{"compound": "PbFeCo₂", "space_group": "Fm3̄m, No. 225", "method": "SCAN", "net spin moment [μB per atom]": 1.50}
{"compound": "CaSn2S3", "space_group": "P-3m1", "method": "TM", "formation energy from the elements [eV atom⁻¹]": -1.05}
{"compound": "ZnCoAuHf", "space_group": "F4̄3m, No. 216", "method": "DFT-r2SCAN", "remark": "not the ground state", "softest optical mode frequency at q = 0 (negative if unstable) [cm^-1]": 134.8}
{"compound": "YBaF₅", "space_group": "P4/mmm, No. 123", "system": "-0.75% biaxial strain in the (001) plane", "method": "r²SCAN+D3(BJ)", "calculated minimum direct band gap [eV]": 7.391}
{"compound": "Sn₄CuPd₂", "space_group": "R3̄m, No. 166", "system": "at 1 GPa", "method": "r²SCAN+SOC", "mean density of states in a window of roughly ±0.2 eV centred on EF [states/eV per atom]": 0.344}
{"compound": "NiLa₂Ge₃", "space_group": "Pmm2, No. 25", "method": "DFT-HSE06", "softest optical mode frequency at q = 0 (negative if unstable) [cm^-1]": 44.07}
{"compound": "AuTi₃N", "space_group": "Pm3̄m, No. 221", "system": "+1% biaxial strain in the (001) plane", "method": "DFT-r2SCAN", "softest optical mode frequency at q = 0 (negative if unstable) [cm^-1]": 129.7}
{"compound": "AgY₂Cd", "space_group": "P4/mmm, No. 123", "system": "+1.2% biaxial strain in the (001) plane", "method": "HISS", "cell volume per atom [Å^3/atom]": 25.8}
{"compound": "Ta3AlB8", "space_group": "P6/mmm", "system": "on the lattice of Mg3AlB8", "method": "DFT-r2SCAN", "average nearest-neighbour interatomic distance [Å]": 1.983, "average nearest-neighbor distance at the 12-coordinate Ta site [Å]": 2.472}
{"compound": "MoTa₂B₄", "space_group": "Immm, No. 71", "method": "HISS", "calculated VBM–CBM gap [eV]": 0.00}
{"compound": "GaAuNiSr", "space_group": "R3m, No. 160", "method": "MACE-MPA-0 (machine-learned potential)", "elastic modulus C44 [GPa]": 15.98, "VRH Poisson's ratio": 0.310, "polycrystalline longitudinal sound velocity [km/s]": 3.253, "polycrystalline transverse sound velocity [km/s]": 1.707, "Debye temperature derived from elastic moduli [K]": 201.7}
{"compound": "Ca₂BeO₃", "space_group": "Imm2, No. 44", "method": "MACE-MPA-0 (machine-learned potential)", "remark": "doubtful", "softest optical mode frequency at q = 0 (negative if unstable) [cm^-1]": 45.09}
{"compound": "Y2ScInN4", "space_group": "P4/mmm", "method": "r²SCAN+D3(BJ)", "remark": "doubtful", "hole effective mass (harmonic mean over directions) [m_0]": 0.563}
{"compound": "Ca2YCu3", "space_group": "P4/mmm", "method": "DFT-r2SCAN", "remark": "doubtful", "bulk resistivity at room temperature [micro-ohm cm]": 20.0}
{"compound": "CuNiZr", "space_group": "I4mm, No. 107", "method": "MACE-MPA-0 (machine-learned potential)", "elastic modulus C44 [GPa]": 55.46, "VRH Poisson's ratio": 0.301, "polycrystalline longitudinal sound velocity [km/s]": 5.209, "polycrystalline transverse sound velocity [km/s]": 2.780, "Debye temperature derived from elastic moduli [K]": 372.4}
{"compound": "chalcopyrite silver indium telluride", "system": "+0.75% uniaxial strain along [110]", "method": "r²SCAN+rVV10", "calculated minimum direct band gap [eV]": 0.548, "experiment": "unstrained AgInTe2 (I-42d): smallest direct gap 1.12 eV (300 K, absorption)"}
{"compound": "CuLaSb", "space_group": "P6̄m2, No. 187", "method": "PET-MAD-S 1.6 (machine-learned potential)", "remark": "without LO-TO splitting", "top zone-centre optical mode [cm^-1]": 203}
{"compound": "TaNb2Cr2Mo", "space_group": "Cmmm", "system": "+2.4% biaxial strain in the (010) plane", "method": "DFT-PBEsol", "remark": "without LO-TO splitting", "top zone-centre optical mode [cm^-1]": 247}
{"compound": "SnZnS2", "space_group": "R3m", "method": "rev-vdW-DF2", "hole effective mass (harmonic mean over directions) [m_0]": 0.560, "Hill-averaged shear modulus GH [GPa]": 15.47, "aggregate Young's modulus Y (VRH) [GPa]": 39.08, "elastic modulus C11 [GPa]": 83.80, "elastic modulus C12 [GPa]": 29.54}
{"compound": "Ba₄SbI₄Cl", "space_group": "Immm, No. 71", "method": "DFT-r2SCAN", "ρ_calc [g/cm³]": 4.348, "average nearest-neighbour interatomic distance [Å]": 3.424, "a-axis lattice constant [Å]": 4.983, "length of lattice vector b [Å]": 9.144, "cell length c [Å]": 20.35, "mean nearest-neighbour (NN) distance of iodine for a coordination number of 3 [Å]": 3.489}
{"compound": "In₃Os", "space_group": "P4₂/mnm, No. 136", "method": "mBEEF", "remark": "doubtful: it includes the strain energy of another functional's geometry", "formation energy from the elements [eV atom⁻¹]": -0.04}
{"compound": "SnFe₆Ge", "space_group": "P4/mmm, No. 123", "system": "on the lattice of Fe6GaGe", "method": "MACE-MPA-0 (machine-learned potential)", "remark": "without LO-TO splitting", "top zone-centre optical mode [cm^-1]": 276}
{"compound": "Pd₂Cu₂Co", "space_group": "P3m1, No. 156", "system": "at 16 GPa", "method": "mBEEF", "cell volume per atom [Å^3/atom]": 12.9}
{"compound": "uranium nitride bromide", "space_group": "P4/nmm, No. 129", "method": "PBEsol+SOC", "net spin moment [μB per atom]": 0.53}
{"compound": "KZn2InSe4", "space_group": "I222", "method": "DFT-r2SCAN", "softest optical mode frequency at q = 0 (negative if unstable) [cm^-1]": -60.72, "mean clamped-ion dielectric constant": 5.565, "directionally averaged long-wavelength refractive index": 2.359}
{"compound": "Al₄CoRu₂", "space_group": "R3̄m, No. 166", "system": "+2% uniaxial strain along [11-20]", "method": "DFT-HSE06", "calculated VBM–CBM gap [eV]": 0.00}
{"compound": "SiRu₂O₆", "space_group": "P3̄1m, No. 162", "method": "DFT-r2SCAN", "remark": "without LO-TO splitting", "top zone-centre optical mode [cm^-1]": 844}
{"compound": "MgTiRhIn", "space_group": "F-43m", "method": "DFT-HSE06", "calculated minimum direct band gap [eV]": 1.662, "hole effective mass (harmonic mean over directions) [m_0]": 0.775}
{"compound": "CsCl₂", "space_group": "I4/mmm, No. 139", "system": "-1.5% uniaxial strain along [100]", "method": "DFT-r2SCAN", "εs": 9.3}
{"compound": "Hg2SnGeP4", "space_group": "I-4", "method": "LAK", "formation energy from the elements [eV atom⁻¹]": 0.11}
{"compound": "LiNaRbAs", "space_group": "R3m, No. 160", "method": "HSE12s", "calculated VBM–CBM gap [eV]": 0.44}
{"compound": "SnHgSe", "space_group": "P3m1, No. 156", "method": "DFT-PBEsol", "incompressibility [GPa]": 29}